Computed values

## Ni<sub>2</sub>HfTe<sub>3</sub>(110) (C2/m, No. 12), 11.2 Å thick
r2SCAN+rVV10 results
theoretical E<sub>gap</sub>: 0.00 eV

## Fe3Pt2Pd (P2/m), (001) surface, 6.5 Å film
r2SCAN meta-GGA results
remark: doubtful: it includes the strain energy of another functional's geometry
γ<sub>surf</sub>: 1.81 J/m²

## Co<sub>2</sub>MnGe (Fm-3m, No. 225), Ni<sub>Ge</sub> defect, 1 of 8 replaced
r2SCAN meta-GGA results
ΔE<sub>sub</sub>: 1.33 eV

## η2-CuAl, Ge<sub>Cu</sub> defect (site 3 of 3), 1 of 15 replaced
r2SCAN+SOC results
electronic density of states near the Fermi level (within about 0.4 eV): 0.233 states/eV per atom

## V<sub>2</sub>Sr<sub>3</sub>O<sub>8</sub>(100) (C2, No. 5), 13.1 Å thick
HSE06 hybrid DFT results
EA: 1.97 eV

## Ba<sub>2</sub>SiO<sub>4</sub>(010) (P2<sub>1</sub>/m, No. 11), 8.5 Å thick
MACE-MPA-0 (machine-learned potential) results
γ<sub>surf</sub>: 0.62 J/m²

## Zr<sub>2</sub>Hf<sub>2</sub>CN (Cmmm, No. 65)
DFT (PBEsol) results
electronic density of states near the Fermi level (within about 0.4 eV): 0.547 states/eV per atom

## Y<sub>6</sub>Mg<sub>2</sub>C(001) (C2/m, No. 12), 11.4 Å thick
DFT (PBEsol) results
work function Φ: 3.67 eV

## Sn<sub>5</sub>In<sub>7</sub> (Pmm2, No. 25), Al<sub>Sn</sub> defect (next to 6 In and 6 Sn), 10% Al doping
DFT (PBEsol) results
remark: doubtful
electronic density of states near the Fermi level (within about 0.4 eV): 0.424 states/eV per atom

## Al<sub>4</sub>Cu<sub>3</sub>PtLa<sub>2</sub> (P-4m2, No. 115), Tl<sub>Al</sub> defect (site 2 of 3), 1 of 16 replaced
r2SCAN+SOC results
ΔE<sub>sub</sub>: 0.65 eV

## Al<sub>3</sub>Cu<sub>4</sub>W(110) (P4/mmm, No. 123), 9.7 Å thick
HSEsol results
remark: doubtful: it includes the strain energy of another functional's geometry
γ<sub>surf</sub>: 1.47 J/m²

## Al<sub>2</sub>Cr(001) (I4<sub>1</sub>/amd, No. 141), 5.8 Å thick
DFT (PBEsol) results
γ<sub>surf</sub>: 1.82 J/m²

## ScSbSe<sub>2</sub>Te, V<sub>Te</sub><sup>×</sup> defect (next to 3 Sb) in a sheet, 30-atom supercell
r2SCAN meta-GGA results
out-of-plane distance between the outermost atoms: 6.843 Å
mean outward displacement of first-shell atoms from the defect site: -0.178 Å
largest displacement of a host atom: 0.377 Å

## Cd<sub>3</sub>Mg<sub>5</sub>S<sub>8</sub> (P-4, No. 81), Cu<sub>Cd</sub> defect (site 1 of 2), 1 of 6 replaced
PBEsol+SOC results
total spin moment m<sub>s</sub> of the cell: 0.998 μB
largest single-site spin moment (m<sub>max</sub>): 0.370 μB
maximum absolute m<sub>orb</sub> over all atomic sites: 0.059 μB

## In<sub>6</sub>Ir (P4/mmm, No. 123), Ni<sub>Ir</sub> defect, 1 of 4 replaced
HSE12s results
electronic density of states near the Fermi level (within about 0.4 eV): 0.414 states/eV per atom

## SnCdNa<sub>2</sub>Cl<sub>6</sub> (R3, No. 146), I<sub>Cl</sub> defect (site 1 of 2), 1 of 24 replaced
DFT (PBEsol) results
ΔE<sub>sub</sub>: 0.81 eV

## Au<sub>2</sub>VNb<sub>2</sub> (I4/mmm, No. 139), Mn<sub>V</sub> defect, 1 of 5 replaced
HSE06 hybrid DFT results
electronic density of states near the Fermi level (within about 0.4 eV): 0.486 states/eV per atom

## Ni<sub>14</sub>FeMo (P4/mmm, No. 123)
DFT (PBEsol) results
electronic density of states near the Fermi level (within about 0.4 eV): 1.386 states/eV per atom
spin polarization P close to the Fermi level: -33.40 %
largest single-site spin moment (m<sub>max</sub>): 2.889 μB

## Cu<sub>8</sub>GdYb<sub>3</sub> (P-4m2, No. 115)
TM results
remark: 4f moments left out
electronic density of states near the Fermi level (within about 0.4 eV): 0.622 states/eV per atom
spin polarization P close to the Fermi level: -3.74 %
largest single-site spin moment (m<sub>max</sub>): 6.858 μB

## Mo5Ag (P2/m), (100) surface, 8.0 Å film
r2SCAN+SOC results
electronic density of states near the Fermi level (within about 0.2 eV): 0.712 states/eV per atom

## InCuAg<sub>4</sub> (P4/mmm, No. 123), V<sub>Ag</sub><sup>×</sup> defect (12-fold site), 24-atom supercell, elemental reference states
r2SCAN+D3(BJ) results
formation enthalpy: 0.63 eV

## Zn<sub>3</sub>AuSr<sub>2</sub> (Imm2, No. 44)
r2SCAN meta-GGA results
density ρ: 6.271 g cm⁻³
average distance from each atom to its closest neighbor: 2.835 Å
average distance d<sub>avg</sub> from Sr to the 16 nearest atoms: 3.626 Å

## K<sub>3</sub>OBr(100) (P4/mbm, No. 127), 18.2 Å thick
HSE06 hybrid DFT results
γ<sub>surf</sub>: 0.27 J/m²

## ZnCo<sub>4</sub>Sc (F-43m, No. 216), Mg<sub>Zn</sub> defect, 1 of 4 replaced
BEEF-vdW results
electronic density of states near the Fermi level (within about 0.4 eV): 1.101 states/eV per atom
spin polarization P close to the Fermi level: -61.60 %
total spin moment m<sub>s</sub> of the cell: 18.84 μB
largest single-site spin moment (m<sub>max</sub>): 1.359 μB